Calculated properties

At the r²SCAN+rVV10//rev-vdW-DF2 level, adsorbed Ti(NH₃)Cl₂ on N/Ti-terminated TiN(100) (remark: the same calculation in rev-vdW-DF2 missed its lab check) shows a formation energy relative to Ti(s), HCl(g), NH₃(g) and H₂(g) of -5.14 eV.

At the HSE06 level, silver on the gallium site in monoclinic Ga₂O₃ (Ga site, CN = 6 (O), d_avg = 2.00 Å, M = 1 μB (q = -1), 0 μB (q = -2)) (remark: the host also self-traps holes; such values missed their lab check) shows a photoluminescence linewidth at 0 K for recombination of a valence-band hole with the defect in charge state -2 of 0.49 eV.

At the RPBE level, atomic S adsorbed on bare cubic TaN(100), distorted (0.65/nm² coverage) (remark: the thin slab distorts; the surface is metastable, as it has a lower form) shows a shortest interfacial S-Ta bond, adsorbate S to substrate Ta of 2.19 Å.

According to r²SCAN+rVV10, a full inhibitor layer of butylphosphonic acid (bound by BuPO3H2 → PC4H10O3* + ½ H2) on Ru(0001) (clean surface) (5.7 molecules per nm² in a 1.57 nm² surface cell) has a maximum gap diameter in the layer after loss of its most weakly bound molecule of 2.2 Å.

According to r²SCAN, an In atom (bonded to 6 O; 3.08 Å from the defect) at interstitial H (charge -1; as H on metal; nearest metals Zn at 1.6 Å, Zn at 1.7 Å, Ga at 2.7 Å, Zn at 3.1 Å and In at 3.1 Å) in underdense amorphous InGaZnO₄ of density 5.24 g/cm³ (remark: not checked against measurements; a learned potential made the glass; usually not the lowest form at this charge; without the cell's charged background, about 0.2 eV higher per unit of positive charge; with the core hole its sign may differ) has an initial-state In 1s core-level shift (CLS) from the mean In binding energy in the defect-free film of 0.11 eV and an initial-state ΔBE(In 1s) vs. the same atom without the defect of 0.09 eV.

According to r²SCAN on r²SCAN+rVV10 geometries, an unsupported 8-cation-layer Hf₀.₅Zr₀.₅O₂ (112) slab cleaved from the tetragonal P42/nmc phase (indexing basis (a, b, c) = (3.6, 3.6, 5.2) Å, interleaved Hf and Zr planes, ε_∥ = +3% (biaxial), both faces bare) (remark: not checked against measurements) has a parent-crystal energy at the film's strain, referenced to the bulk monoclinic P21/c phase at zero strain of 149.8 meV per cation.

According to r²SCAN with HSE06 band edges, sodium at an interstitial site in Si₂ON₂ [Cmc2₁] (optimal growth conditions for doping, Na at -0.78 eV on a chemical-potential scale where the pure element is 0) (remark: a lower state may be missing; not checked against measurements) has a formation energy at the VBM for charge state +1 of -3.16 eV and a ΔH_f (E_F = E_VBM + E_g/2) of 0.15 eV.

According to r²SCAN, a Zn atom (bonded to 4 O; 2.39 Å from the defect) at interstitial H (charge -1; as a hydroxyl; nearest metals Zn at 2.4 Å, Zn at 2.4 Å, In at 2.5 Å, In at 2.6 Å and Zn at 3.4 Å) in amorphous In-Zn mixed oxide with a molar In-to-Zn ratio of 1:3 (remark: not checked against measurements; a learned potential made the glass; it may ionize in a larger cell; metals trap two of the electrons, and in HSE06 such forms are almost never as stable as charge +1; without the cell's charged background, about 0.2 eV higher per unit of positive charge; with the core hole its sign may differ) has an initial-state Zn 1s core-level shift (CLS) from the mean Zn binding energy in the defect-free film of -0.49 eV and an initial-state ΔBE(Zn 1s) vs. the same atom without the defect of -0.38 eV.